First-principles data

the reaction Hf(N(CH3)2)3(Cp)* → Hf(N(CH3)2)2(Cp)* + N(CH3)2* on Hf/N-terminated HfN(100) / harmonic transition-state theory on r2SCAN+rVV10//rev-vdW-DF2 (remark: the same calculation in rev-vdW-DF2 missed its lab check on barriers; only an estimate, as no saddle converged) / base-10 logarithm of the forward reaction rate constant in s⁻¹ at 200 °C 12.4 / base-10 logarithm of the forward reaction rate constant in s⁻¹ at 300 °C 12.4 / base-10 logarithm of the forward reaction rate constant in s⁻¹ at 400 °C 12.3 / log10(k_rev/s⁻¹) at 300 °C, per site at unit coverages 0.8 / log10 of the reaction probability per incident gas molecule at 300 °C 0.0
clean (10-10) facet of AlN, ordered monolayer of the carboxylic acid C5H10O2 (R-COOH → RCOO* + H*, R = butyl, H* on a surface anion), 2.59 molecules per nm², 2 per cell / r2SCAN+rVV10 on rev-vdW-DF2 geometries (remark: this kind of calculation missed its lab check; such changes were mostly too negative) / coating-induced work function change Δφ from the vacuum level shift under flat-band conditions -1.63 eV